Simulation summary

Q: What does DFT (LDA) give for AsB$_2$InSb$_2$ (No. 119)?
A: The calculated bandgap is 0.00 eV.

Q: What does HSE06@PBE give for HfO$_8$Si$_2$Sn (No. 119)?
A: The calculated bandgap is 4.40 eV.

Q: What does DFT-HSE06 give for ordered In$_{0.75}$Al$_{0.25}$P$_{0.75}$As$_{0.25}$ (No. 156)?
A: The calculated bandgap is 1.41 eV.

Experiment gives CuGaS2 (I-42d) a band gap of 2.53 eV.
Task: estimate the DFT-HSE06 result for CuGaS$_2$ (No. 194).
Answer: calculated bandgap 1.47 eV

In experiments on Hf3N4 (cubic Th3P4 type, I-43d), the band gap is 1.8 eV (nearly direct; spectroscopy combined with theory, soft X-ray spectroscopy).
Task: estimate the DFT-r2SCAN result for Hf$_3$N$_4$ (No. 227).
Answer: calculated bandgap 1.29 eV

Task: estimate the DFT-PBE result for Ba$_3$O$_9$Ti$_2$Zr (No. 123) (+1% biaxial strain in (001), no Poisson relaxation).
Answer: calculated bandgap 1.72 eV

Q: What does r²SCAN+rVV10 give for Ge2BiAsTe5 (P3m1)?
A: The calculated bandgap is 0.29 eV.

Task: estimate the DFT-r2SCAN result for GeHfO$_8$Si$_2$ (No. 3).
Answer: calculated bandgap 4.47 eV